Calculated properties

r²SCAN gives SrPd2Al2 [P4/nmm] a width of the hyperbolic energy window of 0.00 eV, a C*ab of 11, a CIELAB lightness of 88, an a* value of -5, a yellowness (b*) of 9 and a minimum plasma frequency over polarization directions of 3.66 eV. r2SCAN+rVV10 predicts that platinum cobaltate delafossite has a width of the hyperbolic energy window of 1.02 eV, a C*ab of 3, a CIELAB lightness of 73, an a* value of 3, a yellowness (b*) of -1 and a minimum plasma frequency over polarization directions of 0.12 eV. r²SCAN gives Y2MgCu2 [P4/mbm] a width of the hyperbolic energy window of 0.00 eV, a CIELAB lightness of 78 and a minimum plasma frequency over polarization directions of 3.93 eV. r²SCAN predicts that SrTlIn [P63mc] has a width of the hyperbolic energy window of 0.00 eV, a C*ab of 3, a CIELAB lightness of 87, an a* value of -1, a yellowness (b*) of 3 and a minimum plasma frequency over polarization directions of 1.54 eV. r2SCAN+rVV10 gives LuPtZn [Pnma] a width of the hyperbolic energy window of 0.00 eV, a C*ab of 4, a CIELAB lightness of 77, an a* value of 3, a yellowness (b*) of 2 and a minimum plasma frequency over polarization directions of 3.24 eV. r²SCAN predicts that CaGe [Cmcm] has a width of the hyperbolic energy window of 0.01 eV, a C*ab of 7, a CIELAB lightness of 71, an a* value of -7, a yellowness (b*) of -2 and a minimum plasma frequency over polarization directions of 2.07 eV. r²SCAN predicts that LiPt6Sb [Fm-3m] has a width of the hyperbolic energy window of 0.00 eV, a C*ab of 2, a CIELAB lightness of 82, an a* value of -2, a yellowness (b*) of 1 and a minimum plasma frequency over polarization directions of 4.45 eV. r²SCAN predicts that BaInSn2 [P4/mmm] has a width of the hyperbolic energy window of 0.00 eV, a C*ab of 2, a CIELAB lightness of 89, an a* value of 1, a yellowness (b*) of -1 and a minimum plasma frequency over polarization directions of 6.25 eV. r2SCAN+rVV10 gives Li2PtGa2 [R-3m] a width of the hyperbolic energy window of 0.00 eV, a C*ab of 15, a CIELAB lightness of 82, an a* value of -3, a yellowness (b*) of 15 and a minimum plasma frequency over polarization directions of 5.65 eV. r²SCAN predicts that Lu2InC [P63/mmc] has a width of the hyperbolic energy window of 0.38 eV, a C*ab of 11, a CIELAB lightness of 76, an a* value of 0.00, a yellowness (b*) of 11 and a minimum plasma frequency over polarization directions of 0.60 eV. r²SCAN predicts that PtGaGe [F-43m] has a width of the hyperbolic energy window of 0.00 eV, a C*ab of 5, a CIELAB lightness of 78, an a* value of 5, a yellowness (b*) of 3 and a minimum plasma frequency over polarization directions of 6.96 eV. r²SCAN predicts that MgZnGa [P63mc] has a width of the hyperbolic energy window of 0.00 eV, a C*ab of 2, a CIELAB lightness of 87, an a* value of 0.00, a yellowness (b*) of -2 and a minimum plasma frequency over polarization directions of 6.65 eV. r²SCAN gives Ba5Nb8O18 [P4/mmm] a width of the hyperbolic energy window of 0.00 eV, a C*ab of 11, a CIELAB lightness of 52, an a* value of 0.00, a yellowness (b*) of 11 and a minimum plasma frequency over polarization directions of 1.39 eV. r2SCAN+rVV10 predicts that Sr3MgPt2 [P21/m] has a width of the hyperbolic energy window of 0.00 eV, a C*ab of 19, a CIELAB lightness of 80, an a* value of -6, a yellowness (b*) of 18 and a minimum plasma frequency over polarization directions of 2.20 eV. r²SCAN predicts that MoRhB [Pnma] has a width of the hyperbolic energy window of 0.00 eV, a C*ab of 1, a CIELAB lightness of 82, an a* value of 0.00, a yellowness (b*) of 1 and a minimum plasma frequency over polarization directions of 2.88 eV. r²SCAN predicts that Zr3In [Pm-3m] has a width of the hyperbolic energy window of 0.00 eV, a C*ab of 3, a CIELAB lightness of 80, an a* value of -2, a yellowness (b*) of 2 and a minimum plasma frequency over polarization directions of 3.75 eV. r²SCAN predicts that Sr2Pt2Cd [Immm] has a width of the hyperbolic energy window of 0.00 eV, a C*ab of 3, a CIELAB lightness of 71, an a* value of -3, a yellowness (b*) of 1 and a minimum plasma frequency over polarization directions of 3.69 eV. r²SCAN predicts that Ni3Al2Si4 [P-3m1] has a width of the hyperbolic energy window of 0.00 eV, a C*ab of 15, a CIELAB lightness of 65, an a* value of -1, a yellowness (b*) of -15 and a minimum plasma frequency over polarization directions of 5.54 eV. r²SCAN gives L12 ZrPt3 [Pm-3m] a width of the hyperbolic energy window of 0.00 eV, a C*ab of 4, a CIELAB lightness of 80, an a* value of 3, a yellowness (b*) of -3 and a minimum plasma frequency over polarization directions of 2.35 eV. r²SCAN gives Zr3AlC2 MAX phase a width of the hyperbolic energy window of 0.00 eV, a C*ab of 1, a CIELAB lightness of 73, an a* value of -1, a yellowness (b*) of 0.00 and a minimum plasma frequency over polarization directions of 1.73 eV. r²SCAN gives Mg3NiPt2Sn3 [P-62m] a width of the hyperbolic energy window of 0.00 eV, a C*ab of 3, a CIELAB lightness of 80, an a* value of -3, a yellowness (b*) of 2 and a minimum plasma frequency over polarization directions of 4.80 eV. r²SCAN gives hexagonal ditantalum nitride [P-31m] a width of the hyperbolic energy window of 0.00 eV, a C*ab of 4, a CIELAB lightness of 77, an a* value of -1, a yellowness (b*) of 4 and a minimum plasma frequency over polarization directions of 3.28 eV. r²SCAN gives SrBe2Ge2 [P4/nmm] a width of the hyperbolic energy window of 0.47 eV, a C*ab of 5, a CIELAB lightness of 69, an a* value of 4, a yellowness (b*) of -3 and a minimum plasma frequency over polarization directions of 1.57 eV. r²SCAN gives Bi2Po [P-3m1] a width of the hyperbolic energy window of 0.00 eV, a C*ab of 3, a CIELAB lightness of 90, an a* value of -1, a yellowness (b*) of -2 and a solar absorptance αs (flat surface) of 30 %. r²SCAN predicts that Nb3N4 [P63/m] has a width of the hyperbolic energy window of 0.00 eV, a C*ab of 9, a CIELAB lightness of 69, an a* value of -1, a yellowness (b*) of 9 and a minimum plasma frequency over polarization directions of 1.65 eV. r2SCAN+rVV10 predicts that AuCu3-type ThSn3 [Pm-3m] has a width of the hyperbolic energy window of 0.00 eV, a C*ab of 2, a CIELAB lightness of 85, an a* value of -1, a yellowness (b*) of 2 and a minimum plasma frequency over polarization directions of 7.44 eV. r2SCAN+rVV10 gives NiAs-type IrTe a width of the hyperbolic energy window of 0.00 eV, a C*ab of 9, a CIELAB lightness of 82, an a* value of -2, a yellowness (b*) of 9 and a minimum plasma frequency over polarization directions of 5.68 eV. r²SCAN gives NpTc3C [Pm-3m] a width of the hyperbolic energy window of 0.00 eV, a C*ab of 2, a CIELAB lightness of 79, an a* value of 2, a yellowness (b*) of 0.00 and a minimum plasma frequency over polarization directions of 5.36 eV. r²SCAN predicts that Li3In4Ge4 [P-43m] has a width of the hyperbolic energy window of 0.00 eV, a C*ab of 5, a CIELAB lightness of 69, an a* value of 1, a yellowness (b*) of -5 and a minimum plasma frequency over polarization directions of 3.81 eV. r²SCAN gives Nb6Mo2C7 [P4332] a width of the hyperbolic energy window of 0.00 eV, a C*ab of 6, a CIELAB lightness of 80, an a* value of 2, a yellowness (b*) of 5 and a minimum plasma frequency over polarization directions of 3.33 eV. r2SCAN+rVV10 gives Li2Bi [Cmcm] a width of the hyperbolic energy window of 2.07 eV, a C*ab of 11, a CIELAB lightness of 73, an a* value of 2, a yellowness (b*) of 10 and a minimum plasma frequency over polarization directions of 0.91 eV. r²SCAN gives SrRu2Sb2 [I4/mmm] a width of the hyperbolic energy window of 0.00 eV, a C*ab of 13, a CIELAB lightness of 74, an a* value of -4, a yellowness (b*) of 12 and a minimum plasma frequency over polarization directions of 2.99 eV.